zirconium silver mercury antimonide Zr15Ag2Hg2Sb (space group R-3c, no. 167) / r2SCAN+rVV10 / bulk modulus 111 GPa
W5Ni2Rh3Ir6 (space group Pm) / r²SCAN / bulk modulus 335 GPa
Mg3P2 (space group P42/nmc) / r²SCAN / bulk modulus 61 GPa
Sb5AsTe3 (space group P3m1) / r2SCAN+rVV10 / bulk modulus 36 GPa
zirconium oxide Zr2O (space group P-31m, no. 162) / r²SCAN / bulk modulus 170 GPa
Eu-Pd-Ag compound Eu2Pd3Ag14 (space group R-3m, no. 166) / r²SCAN / bulk modulus 90 GPa
Sr3PbSe4 (space group Pm-3m) / r2SCAN+rVV10 / bulk modulus 48 GPa
Ag1 Ga1 K3 Mg4 S9 Se3 Y3 (space group P1, no. 1) / r²SCAN / bulk modulus 50 GPa
Lu-Y-Co-Al compound LuY4Co4Al3 (space group Cmcm, no. 63) / r²SCAN / bulk modulus 79 GPa
iron vanadium silicide Fe2VSi (space group P42/mmc, no. 131) / r²SCAN / bulk modulus 178 GPa
La1 N1 O4 Si1 Th1 (space group P21/c, no. 14) / r²SCAN / bulk modulus 135 GPa
Co1 Fe4 Sb2 Te2 (space group Cm, no. 8) / r²SCAN / bulk modulus 60 GPa
RbBa2Pt8 (space group Cm) / r²SCAN / bulk modulus 121 GPa
O6 Si1 W2 (space group P21/c, no. 14) / r2SCAN+U / bulk modulus 157 GPa
Ge1 Li2 Mg2 Te1 (space group R-3m, no. 166) / r2SCAN+rVV10 / bulk modulus 41 GPa
Ca2HfRh4Al (space group I4/mmm) / r²SCAN / bulk modulus 117 GPa